[PBE+D3(BJ)] Mo4SSe3Te4 (P3m1), I substituting for Te (site 3 of 4), 1 in 12: a = 3.366 Å, lattice parameter c = 26.29 Å, ⟨d⟩ from the doped site to its 3 NNs = 2.753 Å, volume change per atom = -0.144 %